Relaxed structures from a DFT study of Cd on Zn's site in Zn4SeS3 (P-43m)

They can include metastable forms and reference structures, such as a clean host or a free molecule. Learned potentials proposed many of the starting structures, and made any amorphous part.

A periodic cell (CdS18Se6Zn23), relaxed in r2SCAN:
48
Lattice="-5.4591 -5.4591 5.4591 -5.4591 5.4591 5.4591 -5.4591 0 -10.9182" pbc="T T T"
Zn -6.881 1.403 -6.841
S -8.091 -2.627 -5.553
Se -10.913 0.001 -5.457
Se -5.431 0.024 -5.475
S -8.189 2.731 -5.445
Cd -9.503 -4.05 -4.053
Zn -6.817 -1.361 -4.059
Zn -9.508 1.398 -4.059
S -5.456 -2.723 -2.724
S -13.655 0.018 -2.717
S -8.177 0.004 -2.73
S -2.73 -0.01 -2.747
S -10.896 2.732 -2.741
S -5.43 2.705 -2.726
S -11.003 -2.633 -2.642
Zn -6.821 -4.056 -1.367
Zn -9.511 -1.361 -1.369
Zn -4.046 -1.402 -1.401
Zn -12.285 1.405 -1.422
Zn -6.847 1.395 -1.397
Zn -9.506 4.027 -1.37
S -8.177 -2.72 -0.004
Se -10.919 0.021 0.029
Se -5.443 -0.005 -0.004
S -8.177 2.702 0.02
Zn -9.493 -4.057 1.39
Zn -12.283 -1.434 1.409
Zn -6.852 -1.391 1.398
Zn -9.509 1.4 1.429
Zn -4.045 1.406 1.377
Zn -6.852 4.045 1.404
S -5.459 -2.716 2.732
S -8.179 -0.006 2.739
S -2.718 0.019 2.705
S -5.448 2.705 2.716
S -13.546 -0.092 2.827
Zn -6.877 -4.05 4.031
Zn -4.055 -1.36 4.026
Zn -4.05 4.034 4.037
Zn -9.513 -1.401 4.059
Zn -6.853 1.4 4.063
Se -5.532 5.382 5.374
S -8.176 -2.721 5.452
Se -10.898 -0.013 5.482
S -8.199 2.711 5.462
Zn -6.884 -1.366 6.859
Zn -9.524 1.405 6.876
Zn -6.874 4.036 6.864

A periodic cell (CdS18Se6Zn23, charge +2), relaxed in r2SCAN:
48
Lattice="-5.4591 -5.4591 5.4591 -5.4591 5.4591 5.4591 -5.4591 0 -10.9182" pbc="T T T"
Zn -6.998 1.206 -6.875
S -7.949 -2.532 -5.671
Se -5.369 0.078 -5.529
S -8.156 2.705 -5.489
Se -10.968 -0.032 -5.393
Se -11.242 -4.936 -4.935
Zn -6.702 -1.306 -4.093
Zn -9.532 1.398 -4.092
Cd -8.857 -4.033 -4.04
S -11.276 -3.298 -3.306
S -8.123 0.039 -2.801
S -10.854 2.79 -2.806
S -5.439 -2.71 -2.744
S -13.621 0.011 -2.705
S -2.726 -0.026 -2.692
Zn -12.178 1.423 -1.503
Zn -4.075 -1.393 -1.367
Zn -6.818 1.44 -1.403
Zn -9.496 4.013 -1.362
Zn -9.101 -1.079 -1.113
S -8.123 -2.755 0.012
Se -10.903 -0.014 -0.038
Se -5.516 -0.028 0.001
S -8.168 2.707 0.023
Zn -9.457 -4.073 1.417
Zn -12.206 -1.504 1.36
Zn -9.506 1.41 1.413
Zn -4.2 1.413 1.394
Zn -6.876 4.086 1.397
Zn -6.837 -1.413 1.469
Zn -1.552 -1.401 1.545
S -10.863 -2.775 2.701
S -8.185 0.02 2.736
S -5.51 -2.797 2.787
S -2.968 -0.04 2.76
S -5.529 2.763 2.801
S -13.388 -0.211 2.895
Zn -9.619 -1.303 3.982
Zn -7.053 -3.956 4.064
Zn -4.201 -1.445 4.103
Zn -12.192 1.418 4.106
Zn -6.89 1.383 4.131
S -8.432 -2.685 5.4
Se -10.891 0.02 5.526
S -8.19 2.759 5.502
Zn -7.058 -1.414 6.706
Zn -9.524 1.423 6.891
Zn -9.289 -1.626 9.289

A periodic cell (CdS18Se6Zn23, charge -2), relaxed in r2SCAN:
48
Lattice="-5.4591 -5.4591 5.4591 -5.4591 5.4591 5.4591 -5.4591 0 -10.9182" pbc="T T T"
Zn -6.907 1.304 -6.829
S -8.073 -2.617 -5.803
S -8.237 2.675 -5.501
Se -10.813 -5.357 -5.357
Se -5.493 -0.081 -5.415
Zn -4.04 1.306 -4.056
Zn -9.522 1.409 -4.063
Zn -12.252 4.102 -4.101
Zn -7 -1.603 -3.929
Cd -9.067 -3.612 -3.63
S -10.946 2.679 -2.771
S -2.659 -0.016 -2.708
S -8.192 0.065 -2.727
S -5.397 2.649 -2.736
S -11.244 -2.626 -2.649
Zn -7.232 -3.747 -1.784
Zn -9.44 -1.564 -1.531
Zn -12.3 1.299 -1.483
Zn -3.98 -1.389 -1.376
Zn -6.872 1.438 -1.407
Zn -9.567 3.909 -1.334
Se -10.899 -0.061 -0.029
Se -5.473 -0.019 -0.011
S -8.218 -2.72 0.129
S -8.167 2.666 0.083
Zn -12.273 -1.546 1.346
Zn -6.881 -1.39 1.431
Zn -9.522 1.33 1.406
Zn -4.081 1.424 1.358
Zn -6.803 4.095 1.35
S -2.752 0.018 2.638
S -5.492 -2.741 2.706
S -10.751 2.746 2.744
S -5.456 2.739 2.726
S -13.564 -0.427 2.824
S -8.185 -0.011 2.771
Zn -4.089 -1.368 3.933
Zn -6.8 -4.102 4.11
Zn -9.604 -1.362 4.066
Zn -6.854 1.408 4.061
Zn -4.114 4.099 4.109
Se -11.031 0.096 5.343
S -8.238 -2.729 5.392
Se -5.462 -0.029 5.442
S -8.155 2.724 5.488
Zn -6.988 -1.368 6.801
Zn -9.604 1.378 6.788
S -8.292 0.005 8.139

A periodic cell (CdS18Se6Zn23, charge -1, atomic moments summing to 0.5 μB), relaxed in r2SCAN:
48
Lattice="-5.4591 -5.4591 5.4591 -5.4591 5.4591 5.4591 -5.4591 0 -10.9182" pbc="T T T"
Zn -6.916 1.353 -6.856
S -8.075 -2.599 -5.702
Se -5.45 -0.012 -5.473
S -8.229 2.689 -5.484
Se -10.853 -5.4 -5.396
Zn -6.878 -1.431 -4.059
Zn -9.518 1.385 -4.067
Cd -9.2 -3.81 -3.752
S -10.933 2.685 -2.77
S -8.197 0.002 -2.735
S -2.691 -0.015 -2.727
S -5.409 2.65 -2.738
S -11.15 -2.603 -2.631
Zn -7.045 -3.98 -1.584
Zn -12.319 1.345 -1.474
Zn -9.53 -1.428 -1.417
Zn -4.034 -1.406 -1.412
Zn -6.871 1.397 -1.41
Zn -9.561 3.911 -1.339
S -8.207 -2.716 0.033
Se -10.939 -0.009 0.004
Se -5.466 -0.025 -0.01
S -8.182 2.656 0.064
Zn -9.478 -4.105 1.389
Zn -12.266 -1.543 1.352
Zn -6.88 -1.405 1.411
Zn -9.537 1.356 1.434
Zn -4.082 1.421 1.357
Zn -6.835 4.075 1.364
S -2.744 0.019 2.647
S -5.486 -2.737 2.715
S -10.88 2.741 2.719
S -5.465 2.732 2.717
S -13.547 -0.366 2.835
S -8.194 -0.016 2.756
Zn -4.083 -1.358 3.961
Zn -6.824 -4.094 4.091
Zn -9.573 -1.39 4.059
Zn -6.863 1.406 4.057
Zn -4.104 4.077 4.086
S -8.218 -2.729 5.413
Se -5.473 -0.022 5.441
Se -10.984 0.062 5.386
S -8.184 2.729 5.46
Zn -6.959 -1.368 6.826
Zn -9.574 1.403 6.814
Zn -6.823 4.079 6.82
S -8.275 0.011 8.159

A periodic cell (CdS36Se12Zn47), relaxed in r2SCAN:
96
Lattice="5.4591 10.9182 5.4591 5.4591 5.4591 -10.9182 -5.4591 10.9182 -5.4591" pbc="T T T"
Zn 4.067 12.309 -12.307
Zn 1.398 14.94 -12.287
Se 0.003 10.925 -10.92
S 2.738 13.627 -10.9
Se 0.004 16.382 -10.925
S 2.728 19.109 -10.922
Zn 4.018 9.549 -9.515
Zn 1.402 12.315 -9.516
Zn -1.401 14.982 -9.532
Zn 4.064 14.979 -9.521
Zn 1.402 17.78 -9.517
Zn 4.055 20.445 -9.525
S 2.731 5.456 -8.186
S -2.725 10.915 -8.185
S 2.707 10.937 -8.172
S 5.452 13.643 -8.189
S 0.02 13.664 -8.219
S 2.737 16.381 -8.194
S 5.453 19.114 -8.196
S 2.733 21.838 -8.183
S 5.453 24.571 -8.191
S 5.354 8.287 -8.089
Zn 1.383 9.523 -6.858
Zn -1.364 12.323 -6.898
Zn 4.051 12.325 -6.85
Zn 1.398 14.99 -6.869
Zn 6.848 14.976 -6.866
Zn 4.062 17.781 -6.862
Zn 1.392 20.442 -6.863
Zn 6.85 20.439 -6.866
Zn 4.057 23.239 -6.857
Zn 4.021 6.859 -6.826
Zn 6.856 9.555 -6.826
S -2.632 13.745 -5.563
Se -0.001 5.465 -5.456
S -2.73 8.193 -5.463
Se -0.009 10.926 -5.454
S 8.159 13.627 -5.465
S 2.717 13.658 -5.462
Se 0.028 16.407 -5.463
Se 5.462 16.383 -5.459
S 2.735 19.119 -5.469
S 8.185 19.112 -5.466
S 2.699 8.203 -5.443
Se 5.454 10.947 -5.432
Zn 1.401 6.857 -4.058
Zn -1.367 9.479 -4.059
Zn 4.048 9.529 -4.063
Cd -4.055 12.32 -4.055
Zn 1.403 12.319 -4.054
Zn 9.482 14.949 -4.063
Zn -1.367 15.013 -4.064
Zn 4.054 14.982 -4.067
Zn 1.427 17.781 -4.062
Zn 6.866 17.779 -4.055
Zn 4.059 20.442 -4.069
Zn 6.856 12.322 -4.033
S 2.745 5.48 -2.752
S -0.004 19.087 -2.758
S -2.725 5.46 -2.725
S 0.017 8.166 -2.718
S 5.456 8.201 -2.741
S 2.727 10.92 -2.72
S -0.004 13.651 -2.731
S 5.447 13.658 -2.725
S -2.726 16.375 -2.726
S 2.735 16.378 -2.726
S 5.455 19.11 -2.736
S -2.632 10.814 -2.633
Zn 1.403 4.092 -1.442
Zn 4.069 6.867 -1.407
Zn 1.398 9.52 -1.394
Zn -1.368 12.316 -1.369
Zn 4.057 12.32 -1.395
Zn 1.394 14.986 -1.403
Zn 6.848 14.981 -1.402
Zn -1.4 17.781 -1.401
Zn 4.062 17.779 -1.401
Zn 1.399 20.408 -1.434
Se 0.007 5.446 0.007
S 2.729 8.184 -0.006
Se 0.025 10.923 0.026
Se 5.462 10.924 0.006
S 2.723 13.655 -0.005
S 8.182 13.651 -0.005
Se 0.003 16.389 0.004
Zn 1.405 6.858 1.406
Zn 4.053 9.517 1.39
Zn 1.408 12.33 1.409
Zn 6.865 12.321 1.41
Zn 4.052 14.98 1.391
Zn 1.407 17.783 1.408
S 2.718 10.913 2.718
S 5.452 13.654 2.728
Zn 4.037 12.32 4.037
Se 5.373 10.827 5.374

A periodic cell (CdS18Se6Zn23), relaxed in HSE06:
48
Lattice="-5.4591 -5.4591 5.4591 -5.4591 5.4591 5.4591 -5.4591 0 -10.9182" pbc="T T T"
Zn -6.875 1.407 -6.836
S -8.101 -2.635 -5.545
Se -10.906 -0.002 -5.457
Se -5.431 0.015 -5.477
S -8.196 2.737 -5.442
Cd -9.509 -4.055 -4.059
Zn -6.819 -1.366 -4.06
Zn -9.51 1.395 -4.058
S -5.456 -2.723 -2.72
S -13.654 0.021 -2.713
S -8.18 -0.003 -2.727
S -2.729 -0.008 -2.748
S -10.893 2.738 -2.743
S -5.425 2.707 -2.723
S -10.995 -2.634 -2.65
Zn -6.823 -4.06 -1.369
Zn -9.513 -1.363 -1.365
Zn -4.049 -1.397 -1.399
Zn -12.282 1.408 -1.418
Zn -6.848 1.395 -1.399
Zn -9.502 4.026 -1.368
S -8.17 -2.717 -0.003
Se -10.922 0.019 0.025
Se -5.452 -0.004 -0.007
S -8.174 2.7 0.025
Zn -9.496 -4.058 1.384
Zn -12.279 -1.432 1.406
Zn -6.85 -1.386 1.401
Zn -9.518 1.398 1.424
Zn -4.051 1.401 1.376
Zn -6.847 4.051 1.401
S -5.459 -2.72 2.73
S -8.183 -0.001 2.737
S -2.712 0.023 2.707
S -5.452 2.705 2.716
S -13.556 -0.087 2.813
Zn -6.872 -4.054 4.036
Zn -4.054 -1.363 4.026
Zn -4.053 4.037 4.038
Zn -9.512 -1.397 4.064
Zn -6.848 1.394 4.066
Se -5.529 5.385 5.384
S -8.176 -2.725 5.454
Se -10.896 -0.008 5.481
S -8.197 2.711 5.455
Zn -6.882 -1.363 6.857
Zn -9.522 1.404 6.873
Zn -6.873 4.036 6.86

A periodic cell (CdS18Se6Zn23, charge +2), relaxed in HSE06 with forces of up to 0.22 eV/Å left:
48
Lattice="-5.4591 -5.4591 5.4591 -5.4591 5.4591 5.4591 -5.4591 0 -10.9182" pbc="T T T"
Zn -6.988 1.213 -6.887
S -7.961 -2.545 -5.659
Se -5.371 0.075 -5.536
S -8.154 2.693 -5.489
Se -10.973 -0.024 -5.399
Se -11.247 -4.911 -4.909
Cd -8.861 -4.05 -4.06
Zn -6.699 -1.312 -4.094
Zn -9.538 1.398 -4.093
S -11.252 -3.301 -3.318
S -8.123 0.04 -2.813
S -5.414 2.69 -2.753
S -10.865 2.793 -2.81
S -13.622 0.014 -2.71
S -2.727 -0.02 -2.691
Zn -14.749 -1.622 -1.624
Zn -12.181 1.422 -1.505
Zn -4.067 -1.399 -1.365
Zn -6.824 1.436 -1.404
Zn -9.493 4.014 -1.375
Zn -9.104 -1.082 -1.119
S -8.122 -2.756 0.021
Se -10.902 -0.004 -0.032
Se -5.513 -0.03 -0.004
S -8.168 2.711 0.015
Zn -9.464 -4.069 1.42
Zn -12.212 -1.5 1.354
Zn -9.493 1.407 1.412
Zn -4.202 1.406 1.398
Zn -6.879 4.081 1.4
Zn -6.835 -1.405 1.469
Zn -1.556 -1.394 1.543
S -8.186 0.015 2.74
S -10.891 2.739 2.714
S -5.516 -2.795 2.784
S -2.966 -0.038 2.764
S -5.527 2.762 2.801
S -13.395 -0.189 2.879
Zn -9.608 -1.315 3.991
Zn -7.051 -3.954 4.071
Zn -4.207 -1.444 4.104
Zn -12.192 1.418 4.113
Zn -6.897 1.385 4.126
S -8.422 -2.691 5.421
Se -10.889 0.008 5.528
S -8.188 2.755 5.508
Zn -7.043 -1.411 6.716
Zn -9.526 1.425 6.893

A periodic cell (CdS18Se6Zn23, charge -1, net moment 1 μB), relaxed in HSE06 with forces of up to 0.12 eV/Å left:
48
Lattice="-5.4591 -5.4591 5.4591 -5.4591 5.4591 5.4591 -5.4591 0 -10.9182" pbc="T T T"
Zn -6.904 1.347 -6.857
S -8.092 -2.615 -5.68
Se -5.443 -0.026 -5.476
S -8.235 2.686 -5.495
Se -10.832 -5.374 -5.379
Zn -6.881 -1.437 -4.061
Zn -9.523 1.387 -4.067
Zn -12.275 4.092 -4.1
Cd -9.198 -3.805 -3.751
S -10.945 2.683 -2.77
S -11.134 -2.62 -2.651
S -8.2 -0.003 -2.742
S -2.689 -0.022 -2.718
S -5.406 2.655 -2.736
Zn -7.042 -3.973 -1.584
Zn -12.322 1.343 -1.459
Zn -9.53 -1.434 -1.429
Zn -4.036 -1.404 -1.398
Zn -6.878 1.399 -1.419
Zn -9.559 3.911 -1.35
S -8.217 -2.72 0.031
Se -10.939 -0.023 0.01
Se -5.473 -0.009 -0.016
S -8.18 2.66 0.061
Zn -9.481 -4.117 1.393
Zn -12.279 -1.543 1.355
Zn -6.878 -1.402 1.4
Zn -9.535 1.356 1.427
Zn -4.078 1.417 1.365
Zn -6.833 4.074 1.364
S -5.49 -2.738 2.71
S -8.193 -0.018 2.748
S -2.746 0.012 2.662
S -10.876 2.746 2.717
S -5.462 2.733 2.722
S -13.558 -0.337 2.825
Zn -4.089 -1.368 3.972
Zn -6.82 -4.094 4.097
Zn -9.573 -1.384 4.062
Zn -6.86 1.401 4.055
Zn -4.106 4.092 4.087
S -8.22 -2.731 5.415
Se -5.469 -0.015 5.444
Se -10.996 0.061 5.38
S -8.174 2.727 5.466
Zn -6.951 -1.368 6.82
Zn -9.577 1.398 6.809
S -8.265 0.015 8.155

A periodic cell (CdS18Se6Zn23, charge +2), relaxed in DD-RSH-CAM:
48
Lattice="-5.4591 -5.4591 5.4591 -5.4591 5.4591 5.4591 -5.4591 0 -10.9182" pbc="T T T"
Zn -6.99 1.22 -6.882
S -7.946 -2.528 -5.673
Se -5.365 0.083 -5.539
S -8.156 2.711 -5.49
Se -10.977 -0.027 -5.392
Se -11.234 -4.909 -4.907
Cd -8.83 -4.06 -4.073
Zn -6.692 -1.303 -4.099
Zn -9.53 1.398 -4.103
S -11.234 -3.301 -3.315
S -8.128 0.035 -2.819
S -5.406 2.682 -2.75
S -10.854 2.8 -2.821
S -13.625 0.019 -2.694
S -2.725 -0.03 -2.685
Zn -12.171 1.429 -1.514
Zn -4.074 -1.402 -1.364
Zn -6.829 1.433 -1.411
Zn -9.494 4.011 -1.371
Zn -9.123 -1.106 -1.142
S -8.126 -2.763 0.016
Se -10.906 -0.012 -0.047
Se -5.523 -0.032 -0.005
S -8.171 2.702 0.016
Zn -9.456 -4.076 1.423
Zn -12.203 -1.505 1.355
Zn -9.502 1.398 1.409
Zn -4.219 1.412 1.399
Zn -6.882 4.077 1.396
Zn -6.837 -1.415 1.467
Zn -1.557 -1.39 1.546
S -8.184 0.013 2.735
S -10.895 2.739 2.711
S -5.514 -2.802 2.787
S -2.972 -0.027 2.76
S -5.54 2.768 2.811
S -13.379 -0.204 2.894
Zn -9.611 -1.31 3.99
Zn -7.053 -3.956 4.074
Zn -4.21 -1.441 4.105
Zn -12.187 1.416 4.118
Zn -6.902 1.381 4.128
S -8.428 -2.692 5.425
Se -10.886 0.009 5.534
S -8.189 2.76 5.506
Zn -7.049 -1.409 6.727
Zn -9.518 1.426 6.895
Zn -9.326 -1.588 9.325

A periodic cell (CdS18Se6Zn23), relaxed in DD-RSH-CAM with forces of up to 0.18 eV/Å left:
48
Lattice="-5.4591 -5.4591 5.4591 -5.4591 5.4591 5.4591 -5.4591 0 -10.9182" pbc="T T T"
Zn -6.874 1.407 -6.838
S -8.108 -2.641 -5.538
Se -10.906 -0.003 -5.456
Se -5.431 0.015 -5.478
S -8.196 2.737 -5.443
Cd -9.509 -4.056 -4.06
Zn -6.82 -1.366 -4.061
Zn -9.51 1.394 -4.058
S -5.457 -2.722 -2.721
S -10.988 -2.64 -2.656
S -13.654 0.021 -2.712
S -8.181 -0.004 -2.728
S -2.729 -0.008 -2.747
S -10.893 2.738 -2.743
S -5.425 2.707 -2.723
Zn -6.824 -4.061 -1.371
Zn -9.515 -1.364 -1.367
Zn -4.049 -1.397 -1.398
Zn -12.283 1.407 -1.416
Zn -6.848 1.395 -1.4
Zn -9.502 4.027 -1.369
S -8.17 -2.716 -0.004
Se -10.922 0.02 0.025
Se -5.452 -0.005 -0.008
S -8.175 2.7 0.024
Zn -9.495 -4.058 1.383
Zn -12.281 -1.431 1.405
Zn -6.85 -1.386 1.4
Zn -9.518 1.398 1.425
Zn -4.051 1.4 1.374
Zn -6.847 4.05 1.401
S -5.459 -2.719 2.731
S -8.183 -0.001 2.738
S -2.712 0.023 2.707
S -5.451 2.706 2.717
S -13.563 -0.08 2.806
Zn -6.87 -4.055 4.038
Zn -4.054 -1.364 4.028
Zn -4.053 4.039 4.04
Zn -9.513 -1.397 4.064
Zn -6.847 1.393 4.067
Se -5.522 5.392 5.391
S -8.175 -2.724 5.454
Se -10.897 -0.007 5.481
S -8.197 2.711 5.456
Zn -6.88 -1.364 6.857
Zn -9.523 1.404 6.873
Zn -6.871 4.038 6.86

A periodic cell (CdS18Se6Zn23, charge -1, net moment 1 μB), relaxed in DD-RSH-CAM:
48
Lattice="-5.4591 -5.4591 5.4591 -5.4591 5.4591 5.4591 -5.4591 0 -10.9182" pbc="T T T"
Zn -6.907 1.338 -6.855
S -8.087 -2.616 -5.682
Se -5.452 -0.028 -5.464
S -8.23 2.688 -5.495
Se -10.839 -5.38 -5.381
Zn -9.524 1.389 -4.07
Zn -12.274 4.089 -4.093
Zn -6.888 -1.446 -4.046
Cd -9.209 -3.809 -3.76
S -10.942 2.684 -2.766
S -8.2 0.007 -2.741
S -2.68 -0.022 -2.71
S -5.408 2.653 -2.739
S -11.139 -2.622 -2.647
Zn -7.036 -3.972 -1.579
Zn -12.323 1.335 -1.465
Zn -9.517 -1.444 -1.437
Zn -4.035 -1.4 -1.396
Zn -6.877 1.403 -1.417
Zn -9.561 3.915 -1.344
S -8.215 -2.726 0.039
Se -10.933 -0.024 -0.003
Se -5.473 -0.012 -0.011
S -8.179 2.66 0.063
Zn -9.477 -4.124 1.399
Zn -12.273 -1.539 1.35
Zn -6.881 -1.399 1.401
Zn -9.534 1.35 1.426
Zn -4.082 1.422 1.368
Zn -6.834 4.077 1.36
S -5.491 -2.737 2.706
S -2.749 0.01 2.656
S -10.867 2.741 2.722
S -5.465 2.744 2.723
S -13.559 -0.332 2.821
S -8.19 -0.015 2.754
Zn -4.09 -1.371 3.968
Zn -6.819 -4.085 4.1
Zn -9.577 -1.382 4.055
Zn -6.859 1.407 4.054
Zn -4.103 4.091 4.088
S -8.228 -2.728 5.413
Se -5.471 -0.02 5.439
Se -10.993 0.068 5.377
S -8.171 2.735 5.464
Zn -6.954 -1.37 6.816
Zn -9.574 1.405 6.805
S -8.272 0.01 8.149
